DFT results

NbAu₂ intermetallic (I4/mmm, #139), (001) surface plane, 6.0 Å thick film / r2SCAN meta-GGA / work function 4.36 eV
1T-Ta₂CS₂ (P-3m1, #164), atomically thin sheet, 1-layer slab / HSE12 (remark: doubtful) / work function 5.61 eV
Sc₄GaGeC₂(11-20) surface (P-6m2, #187), 8.2 Å thick film / DFT (PBEsol) / work function 2.95 eV
yttrium carbide (Y₃C) (R-3m, #166), (11-20) surface plane, 3.5 Å thick film / rMS-RPBEl / work function 2.32 eV
titanium zinc nitride (Ti₃Zn₂N) (P4₁32, #213), (001) surface plane, 6.8 Å thick film / HSE06 hybrid DFT / work function 3.72 eV
Zr₂In intermetallic (C2/m, #12), (001) surface plane, 13.8 Å thick film / HSE03 / work function 3.58 eV
Nb2VWC3 (R3m), (11-20) surface, 7.7 Å film / BEEF-vdW / work function 4.03 eV
titanium telluride (TiTe) (P4/nmm, #129), atomically thin sheet, 1-layer slab / HSE06+D3(BJ) (remark: doubtful) / work function 3.78 eV
Mg3La3PdAu2 (P-62m), (10-10) surface, 13.4 Å film / r2SCAN meta-GGA / work function 2.85 eV
Pt7Ni2, (11-20) film, about 7 Å thick ({211} on the underlying cubic axes) / DFT (PBEsol) / work function 5.60 eV
Ca₃PdCu intermetallic (P2₁/m, #11), (010) surface plane, 4.2 Å thick film / r2SCAN meta-GGA / work function 2.69 eV
In3Ga2Te5 (I4/mmm), (001) surface, 15.0 Å film / DFT-LDA / work function 4.92 eV
CoPt₃Ni₂ intermetallic (C2/m, #12), (100) surface plane, 12.9 Å thick film / optB86b-vdW / work function 5.45 eV
ZrTiCu (P4/nmm), (100) surface, 6.1 Å film / DFT-LDA / work function 3.75 eV
Au(10-11) surface (Fm-3m, #225), 12.1 Å thick film / r2SCAN meta-GGA / work function 5.14 eV; vs experimental value: Au (Fm-3m): work function 5.1 eV (photoelectric)
cobalt germanide (Co₂Ge₃), film, in (010) orientation,, slab thickness of about 10 Å / DFT-LDA / work function 4.44 eV
La2Au (Pnma), (001) surface, 14.1 Å film / HSE03 / work function 2.51 eV
Te₂Se (R3m, #160), atomically thin sheet, N = 4 layers / r2SCAN+D4 (remark: doubtful) / work function 5.85 eV
MgIn₆Sn₂ intermetallic (P-3m1, #164), (0001) surface plane, 9.9 Å thick film / r2SCAN meta-GGA / work function 3.81 eV
FeAlGe (P4/nmm), (001) surface, 21.9 Å film / DFT (PBEsol) / work function 4.19 eV
MgPt₃ intermetallic (Pm-3m, #221), (111) surface plane, 11.3 Å thick film / HSE06 hybrid DFT / work function 4.86 eV
strontium nickel germanide (SrNiGe₂) (R-3m, #166), (11-20) surface plane, 6.0 Å thick film / r2SCAN+rVV10 / work function 3.39 eV
palladium nickel fluoride (Pd₂NiF₈) (C2/m, #12), (100) surface plane, 8.9 Å thick film / WC (remark: not the ground state) / work function 6.78 eV
strontium lanthanum telluride (SrLa₄Te₅) (I4/mmm, #139), (100) surface plane, 6.8 Å thick film / AM05 / work function 2.52 eV